crystal  symmetry  method  non-dissociative CO adsorption energy for structures optimised and evaluated with a machine-learning interatomic potential [eV]
Zr2AlSi (001)  Amm2, no. 38  PET-MAD  -2.07
Sc2Pd (111)  Fd-3m, no. 227  PET-MAD  -3.31